Calculated properties

With transition-state theory on HSE06-D3(BJ)//r²SCAN+rVV10, we obtain for the reaction HfCl4 → HfCl3* + Cl* at a full inhibitor layer of butyl(dimethylamino)dimethylsilane (bound by SiMe2(nBu)(NMe2) + H* → SiC6H15* + C2H7N; 2.5 per nm²) on amorphous HfO2 with 6.7 OH per nm² (1.19 nm² cell, gas at 10 Pa) (remark: not checked against measurements; from a constrained structure, not a true saddle; in the adsorbed product the ligand only bridges to the surface; one patch of a glass that a learned potential made; other bonds change too; the top may be a constrained point on the way into the layer; the top of the way in, as none of the reaction's own was located; with estimated vibrations) a log10 of the reverse rate constant in s⁻¹ (250 °C) of -9.8.